First-principles data

At the r2SCAN+rVV10 on r2SCAN geometries level, an added Ru atom in a-La<sub>2</sub>O<sub>3</sub> (charge state +3, E<sub>F</sub> at midgap, averaged over the lowest-energy site of each cell) (remark: not checked against measurements; a learned potential made the glass; the glass settled further in some cells) shows an incorporation energy with respect to bulk Ru of 0.91 eV and a solution energy relative to a free Ru atom of -5.76 eV.
According to r2SCAN on r2SCAN+rVV10 geometries, one H2 molecule in SiOCN glass (H atomic fraction 11%, model stoichiometry Si<sub>40</sub>O<sub>40</sub>N<sub>18</sub>C<sub>10</sub>H<sub>14</sub>) (guest in the most stable position of one cell, its centre 2.63 Å from the nearest atom of the empty glass, nearest guest–host pair H–H at 2.58 Å) (remark: not checked against measurements; the glass is a bond-switching model) has an insertion energy (from the gas phase, negative when bound) of -0.05 eV.
At the r2SCAN+rVV10 level, one HCl molecule in SiO<sub>2</sub> (amorphous, Si:OH = 6:1, model formula Si<sub>36</sub>O<sub>75</sub>H<sub>6</sub>) (most stable site in a single supercell, center 2.8 Å from the nearest unperturbed host atom, shortest guest–host distance d(H–O) = 1.86 Å) (remark: not checked against measurements; the glass is a bond-switching model) shows an insertion energy (from the gas phase, negative when bound) of -0.47 eV and a ZPE correction to E<sub>sol</sub> of 0.06 eV.
According to PBEsol on r2SCAN geometries, an added Sc atom in a-SiO<sub>2</sub> (charge state +2, E<sub>F</sub> at midgap, averaged over the lowest-energy site of each cell) (remark: not checked against measurements; a learned potential made the glass) has an incorporation energy with respect to bulk Sc of 0.47 eV and a solution energy relative to a free Sc atom of -4.06 eV.
According to HSE06 on r2SCAN geometries, an interstitial Na atom in hydrogenated amorphous carbon (a-C:H) containing 36 at.% H (charge state +1, E<sub>F</sub> at midgap, averaged over the lowest-energy site of each cell) (remark: not checked against measurements; the glass is a bond-switching model) has a solution energy relative to a free Na atom of -0.78 eV.
According to r2SCAN+rVV10 on r2SCAN geometries, an extra lanthanum atom in amorphous SiOₓ where x = 1.5 (total cell charge 0, mean over cells of the lowest-energy site) (remark: not checked against measurements; the glass is a bond-switching model) has an incorporation energy with respect to bulk La of -0.22 eV and a solution energy relative to a free La atom of -4.44 eV.
At the r²SCAN level, Cu_i in Si-rich a-SiN:H with 13 at.% H (charge state -1, E<sub>F</sub> at midgap, averaged over the lowest-energy site of each cell) (remark: not checked against measurements; the glass is a bond-switching model; the guest binds to a flaw of the glass in some cells) shows an incorporation energy with respect to bulk Cu of 1.77 eV and a solution energy relative to a free Cu atom of -2.13 eV.
At the PBEsol on rescaled r2SCAN geometries level, the V_Ta–F complex in tantalum nitride (TaN) (P-62m) (lowest-energy Ta site, F coordinated by 3 Ta and 6 N, vacancy formation energy included, F from HF with H<sub>2</sub> released, Ta referenced to the pure element) (remark: not checked against measurements) shows an energy of solution ΔE<sub>sol</sub> (ZPE not included) of 3.41 eV and an E<sub>sol</sub> incl. r2SCAN ZPE of 3.38 eV.
According to r2SCAN+rVV10 on r2SCAN geometries, an added Cu atom in a-WO<sub>3</sub> (charge state +2, E<sub>F</sub> at midgap, averaged over the lowest-energy site of each cell) (remark: not checked against measurements; a learned potential made the glass; the glass settled further in some cells) has an incorporation energy with respect to bulk Cu of -1.62 eV and a solution energy relative to a free Cu atom of -5.75 eV.
According to RPBE on rescaled r2SCAN geometries, the V_Al–B complex in rhodium aluminide (RhAl) (Pm-3m) (B coordinated by 4 Rh and 1 Al, vacancy formation energy included, B referenced to α-rhombohedral boron and removed Al to elemental Al) (remark: not checked against measurements) has an energy of solution ΔE<sub>sol</sub> (ZPE not included) of 2.96 eV.
According to r2SCAN+rVV10 on rescaled r2SCAN geometries, the V_Al–N complex in IrAl (Pm-3m) (N adjacent to 3 Al and 2 Ir, including the cost of creating the Al vacancy, relative to gas-phase N<sub>2</sub> and pure aluminum) (remark: not checked against measurements; the real crystal is probably full of vacancies, unlike this ideal one) has an energy of solution ΔE<sub>sol</sub> (ZPE not included) of 4.59 eV and an E<sub>sol</sub> incl. r2SCAN ZPE of 4.63 eV.
At the r2SCAN+rVV10 level, one Kr atom in organosilicate glass (SiCOH) with one methyl group to three Si (modelled as Si30C10O55H30) (at one cell's lowest site, centred 2.65 Å from the nearest atom of the undisturbed glass, closest contact Kr to H 2.87 Å) (remark: not checked against measurements; the glass is a bond-switching model) shows an insertion energy (from the gas phase, negative when bound) of -0.26 eV and a ZPE correction to E<sub>sol</sub> of 0.01 eV.
At the PBEsol on rescaled r2SCAN geometries level, an interstitial O atom (O<sub>i</sub>) in molybdenum (Mo) (Im-3m) (minimum-energy position, CN = 6 (O–Mo), via dissociation of H<sub>2</sub>O into dissolved O and free H<sub>2</sub>) (remark: the same calculation in r2SCAN missed its lab check on heats of solution) shows an energy of solution ΔE<sub>sol</sub> (ZPE not included) of 2.39 eV and an E<sub>sol</sub> incl. r2SCAN ZPE of 2.15 eV.
According to rev-vdW-DF2 on r2SCAN+rVV10 geometries, one He atom in SiBCN glass (H atomic fraction 8%, model stoichiometry Si<sub>28</sub>B<sub>24</sub>N<sub>54</sub>C<sub>8</sub>H<sub>10</sub>) (most stable site in a single supercell, center 2.6 Å from the nearest unperturbed host atom, shortest guest–host distance d(He–H) = 2.60 Å) (remark: not checked against measurements; the glass is a bond-switching model) has an insertion energy (from the gas phase, negative when bound) of -0.05 eV.
According to HSE06 on r2SCAN geometries, an extra Al atom in hydrogenated amorphous silicon nitride (SiN:H) with 20% H (charge +3, Fermi level at mid-gap, mean over cells' lowest sites) (remark: not checked against measurements; the glass is a bond-switching model; the guest binds to a flaw of the glass in some cells) has a solution energy relative to a free Al atom of -1.29 eV.
According to r²SCAN, a Mn atom occupying a Si lattice site (Mn<sub>Si</sub>) in tantalum disilicide (TaSi<sub>2</sub>) (P6<sub>2</sub>22) (element-rich limits at μ<sub>i</sub> = μ<sub>i</sub>(pure element) or where a vacancy formation energy reaches zero, other compounds neglected) (remark: not checked against measurements) has a defect formation energy of dissolved Mn, Ta-rich chemical potentials, bulk Mn reference of 0.14 eV and a defect formation energy of dissolved Mn, Si-rich chemical potentials, bulk Mn reference of 0.83 eV.
At the r²SCAN level, a Si atom occupying a C lattice site (Si<sub>C</sub>) in vanadium aluminum carbide (V<sub>2</sub>AlC) (P6<sub>3</sub>/mmc) (remark: not checked against measurements) shows a solution energy of Si relative to bulk Si and diamond of 4.21 eV.
At the HSE06 on r2SCAN geometries level, an added La atom in a-InGaZnO<sub>4</sub> (charge state +3, E<sub>F</sub> at midgap, averaged over the lowest-energy site of each cell) (remark: not checked against measurements; a learned potential made the glass) shows a solution energy relative to a free La atom of -12.55 eV.
According to r2SCAN+rVV10 on r2SCAN geometries, an extra Cu atom in low-density amorphous SiO<sub>2</sub> (charge state +2, E<sub>F</sub> at midgap, averaged over the lowest-energy site of each cell) (remark: not checked against measurements; the glass is a bond-switching model) has an incorporation energy with respect to bulk Cu of 5.20 eV and a solution energy relative to a free Cu atom of 1.07 eV.
At the PBE0-D3(BJ) on r2SCAN+rVV10 geometries level, one HCl molecule in OSG network (SiCOH) of composition Si<sub>27</sub>C<sub>18</sub>O<sub>45</sub>H<sub>54</sub> with 1.5 silicon atoms per CH3 group (most stable site in a single supercell, center 2.73 Å from the nearest unperturbed host atom, shortest guest–host distance d(H–O) = 1.92 Å) (remark: not checked against measurements; the glass is a bond-switching model) shows an insertion energy (from the gas phase, negative when bound) of -0.51 eV.
According to r2SCAN+rVV10 on rescaled r2SCAN geometries, an interstitial F atom (F<sub>i</sub>) in trimolybdenum silicide (Mo<sub>3</sub>Si) (Pm-3n) (F at its most stable position, relative to F<sub>2</sub> gas) (remark: not checked against measurements) has an energy of solution ΔE<sub>sol</sub> (ZPE not included) of 1.92 eV and an E<sub>sol</sub> incl. r2SCAN ZPE of 1.96 eV.
According to rev-vdW-DF2 on r2SCAN+rVV10 geometries, one Kr atom in Si<sub>42</sub>C<sub>10</sub>O<sub>64</sub> model of amorphous silicon oxycarbide containing 9 at.% carbon and no hydrogen (at one cell's lowest site, centred 3.46 Å from the nearest atom of the undisturbed glass, closest contacts Kr to O 3.47 Å and Kr to O 3.61 Å) (remark: not checked against measurements; the glass is a bond-switching model) has an insertion energy (from the gas phase, negative when bound) of -0.33 eV.
At the r2SCAN+rVV10 level, one HF molecule in Si<sub>28</sub>B<sub>6</sub>P<sub>4</sub>O<sub>75</sub> glass (a borophosphosilicate with Si, B and P in the atomic proportions 14:3:2) (most stable site in a single supercell, center 2.58 Å from the nearest unperturbed host atom, shortest guest–host distance d(H–O) = 1.56 Å) (remark: not checked against measurements; the glass is a bond-switching model; for the intact gas, which may also react with the glass) shows an insertion energy (from the gas phase, negative when bound) of -0.90 eV and a ZPE correction to E<sub>sol</sub> of 0.07 eV.
According to RPBE on r2SCAN geometries, an extra Ir atom in amorphous TaC (relaxed from the largest voids, mean over sites) (remark: not checked against measurements; a learned potential made the glass; the glass settled further at some sites) has an incorporation energy with respect to bulk Ir of -0.68 eV.